r2SCAN+rVV10 predicts that P-3m1 SiTe2(0001) on P-4m2 AlGaAs2(112) [zincblende (110)], fit 3 has a shortest interatomic distance across the interface of 2.61 Å and a potential step due to the interface dipole of 0.414 eV.

r2SCAN+rVV10 predicts that P4/mmm TaRu(101) deposited on Fm-3m MgO(100) has a shortest interatomic distance across the interface of 2.25 Å and a potential step due to the interface dipole of 2.73 eV.

r2SCAN+rVV10 predicts that P4/mbm Hf3Si2(100) deposited on Pnma LaAsTe(001) has a shortest interatomic distance across the interface of 2.39 Å and a potential step due to the interface dipole of -0.0662 eV.

r2SCAN+rVV10 gives Fm-3m Ca(100) deposited on I4/mmm Ca4P2O(001) a shortest interatomic distance across the interface of 2.96 Å and a potential step due to the interface dipole of 0.901 eV.